Computed values

Calculations on Fe2As2SbP (C2/m) with HSE06 (remark: doubtful: it includes the strain energy of another functional's geometry) yield a FeAsP–FeAsSb mixing energy (P2/m endmembers as reference) of -16.86 meV per atom.